Calculated properties

ABC-type thermal ALD of Ir on Ir(111) (A = IrCp(CO)2, B = CH3CH2I, C = H2) (doses: 10 Pa for 2 s then 100 Pa for 10 s then 100 Pa for 10 s, with 5 s purges) was studied in a mean-field microkinetic model on optB88-vdW//rev-vdW-DF2 (worse than guessing on published processes) (remark: this model missed its lab check; the precursor already loosens a ligand as it lands; the model has no sink for the precursor's carbon, so any that stays limits growth; no growth of Ir; that may be false, as this functional puts deposition too far uphill), where its net growth per cycle (GPC) of Ir at 100 °C equals 0.00 atoms/nm².